Computed values

Cs3As2Cl9 (P-3m1), barium replacing cesium (site 2 of 2), 1 in every 6 substituted by r2SCAN -> energy of substitution -0.96 eV
CsRbHCl (R3m) by PBEsol -> volume per atom 33.4 Å3/atom
FePt4Zn (P4/mmm) by PBEsol -> lattice parameter a 2.738 Å, c-axis lattice parameter 11.30 Å, crystallographic density Dx 17.67 g/cm³, average nearest-neighbor distance 2.639 Å, separation of the closest pair of atoms 2.626 Å
Nb3W3Mo2 (Immm), neutral N interstitial, 32-atom cell, from the pure elements by r2SCAN -> defect formation enthalpy ΔHf -0.45 eV
Fe3PtNi3 (I4mm), (100) surface, 6.4 Å film by PBEsol -> DOS within ~0.2 eV of EF 1.066 states/eV per atom, spin polarisation in the vicinity of the Fermi level -60.99 %, maximum local spin moment 2.984 μB
Mn5Si3-type Zr5Si3 (P6_3/mcm) by HSE06 -> DOS within ~0.4 eV of EF 0.348 states/eV per atom
Pt3TeS4Se, sheet by r2SCAN (remark: doubtful) -> electron affinity (EA) 3.98 eV
VSnO4 (I41md) by PBEsol -> DOS within ~0.4 eV of EF 0.345 states/eV per atom, spin polarisation in the vicinity of the Fermi level 96.43 %, maximum local spin moment 0.862 μB
Li2MnBr5 (Cm), nickel replacing manganese, 1 in every 4 substituted by HSE12 -> computed max. energy gap near EF 1.407 eV, computed energy gap between occupied and unoccupied states 1.407 eV, total spin magnetic moment of the cell 3 μB, maximum local spin moment 4.069 μB
TiRhCu2 (I4/mmm) by PBEsol -> lowest q = 0 optical phonon frequency ν_opt (minus sign if imaginary) 163.2 cm-1
Fe2Ir3RhPt3 (Cm) by TM (remark: not the ground state) -> DOS within ~0.4 eV of EF 1.061 states/eV per atom, spin polarisation in the vicinity of the Fermi level 2.84 %, maximum local spin moment 2.896 μB
SrCaMg4Al4N8 (P1) by HSE06 -> average bond length from Sr to its 6 closest atoms 2.738 Å
K2ScBiTe4 (P2/m), tin replacing bismuth, 1 in every 4 substituted by mBEEF (remark: doubtful: it includes the strain energy of another functional's geometry) -> energy of substitution 0.42 eV
MgGa (Cmcm), (100) surface plane, 9.8 Å thick layer by r2SCAN -> computed band gap 0.00 eV
Sc4Ga2O, (100) film, thickness: approx. 8 Å, indexing: ordered cell, substitution: Lu for outermost Sc by optB88-vdW -> DOS within ~0.2 eV of EF 0.671 states/eV per atom
AgHS (Ama2), (110) surface plane, 4.3 Å thick layer by HSE06 -> ionisation energy 6.15 eV